Simulation summary

| Compound | Symmetry | Theory | Result |
|---|---|---|---|
| FeGa4 | Im-3m | r2SCAN | net magnetization 0.4 μ_B/atom |
| Ag2Zr(BO3)2 | C2/m | r2SCAN | avg. Bader charge (Ag) 0.71 e; avg. Bader charge (Zr) 2.77 e; avg. Bader charge (B) 2.42 e; avg. Bader charge (O) -1.50 e |
| ordered Y2Te0.5Se2.5 | C2/m | r²SCAN+rVV10 | electron effective mass for density of states calculations 1.0 m0; CB effective density of states at room temperature 2.6e+19 per cm³; energy separation between the two lowest conduction bands 1.99 eV; valence-band hole effective mass 0.70 m0; mh* (DOS) 0.80 m0; Nv at room temperature 1.8e+19 per cm³ |
| Ag2PtI5 | Cm | r²SCAN+rVV10 | density of states at the Fermi level with spin-orbit coupling 0.14 per eV per atom |
| LaCu2Al10 | Fmmm | r2SCAN | V/N 17 Å³/atom |
| LaBi3Ni4O12 | P1 | r²SCAN+U shifted to the HSE06 gap | zero-frequency electronic refractive index 2.62; ion-clamped dielectric constant 6.86; index of refraction n for 589 nm light 2.94; birefringence Δn at long wavelengths 0.142; birefringence at 589 nm 0.685; photon energy hν at the 1 per micron onset of direct absorption 1.77 eV |
| La2Pt5Si | Imm2 | r2SCAN | real dielectric function ε1(633 nm) -4.9; ε″(633 nm) 18 |
| LiMg4V3O12 | I-42d | r²SCAN+SOC | energy separation of the spin-split valence bands 0.00 meV; conduction-band spin splitting Δc 0.00 meV |